According to GGA-PBEsol, orthorhombic VZn3Pt5 (space group Imm2, no. 44) has an enthalpy of formation of -0.4 eV/atom.
According to BEEF-vdW, orthorhombic TiNb5Co4Ni2 (space group Imm2, no. 44) (remark: doubtful: it includes the strain energy of another functional's geometry) has an enthalpy of formation of -0.2 eV/atom.
According to vdW-DF3-opt2, orthorhombic WMoS2Se2 (space group Pmc21, no. 26) (remark: doubtful: it includes the strain energy of another functional's geometry) has an enthalpy of formation of -0.8 eV/atom.
At the r²SCAN level, rhombohedral Sr3La4O9 (space group R3, no. 146) shows an enthalpy of formation of -3.4 eV/atom.
At the r²SCAN level, tetragonal Ta3NbMo2 (space group P4/mmm, no. 123) shows an enthalpy of formation of -0.1 eV/atom.
According to SCAN+rVV10, orthorhombic Cs3H2F (space group Immm, no. 71) (remark: doubtful: it includes the strain energy of another functional's geometry) has an enthalpy of formation of -1.2 eV/atom.
According to DFT-LDA, tetragonal Sr2Au2Sb (space group P4/mbm, no. 127) has an enthalpy of formation of -0.8 eV/atom.
At the MACE-MPA-0 (machine-learned potential) level, monoclinic CaPb2SnS4 (space group P2/m, no. 10) shows an enthalpy of formation of -0.9 eV/atom.
At the rVV10 level, monoclinic In2Al5GaTe2Se2S4 (space group Cm, no. 8) shows an enthalpy of formation of -0.6 eV/atom.
According to r2SCAN+D3(BJ), orthorhombic YWB4 (space group Pbam, no. 55) has an enthalpy of formation of -0.7 eV/atom.
At the rVV10 level, tetragonal Hf3Cu (space group P4/mmm, no. 123) (remark: doubtful: it includes the strain energy of another functional's geometry) shows an enthalpy of formation of -0.1 eV/atom.
According to GGA-PBEsol, Nb2Rh3Zn (space group P4/mmm) has an enthalpy of formation of -0.4 eV/atom.
According to r2SCAN+D3(BJ), tetragonal MgCdZn2O4 (space group I-4m2, no. 119) (remark: doubtful: it includes the strain energy of another functional's geometry) has an enthalpy of formation of -1.8 eV/atom.
At the r²SCAN level, AlGaP2Te4Se4 (space group P1) shows an enthalpy of formation of -0.3 eV/atom.
At the GGA-PBEsol level, Ca2Al3 (space group Fdd2) shows an enthalpy of formation of -0.3 eV/atom.
According to HSE06+D3(BJ), monoclinic WMo3ReS10 (space group Cm, no. 8) (remark: doubtful: it includes the strain energy of another functional's geometry) has an enthalpy of formation of -0.9 eV/atom.